formula & system & theory & mean length of its F-In bonds to the surface before the kick [Å] & Bader effective charge of the struck fluorine atom before momentum transfer [e] & mean Bader charge on the bonded In neighbors before the kick [e] \\
\hline
fluorinated bixbyite In2O3(111), with 10.1 F per nm² & recoil ejection of F from the surface, F sitting 0.39 Å below the top atom, 2-fold coordinated to substrate In, kicked straight out along the normal, lateral cell area 1.78 nm², 0 K & r²SCAN & 2.15 & -0.74 & 2.08 \\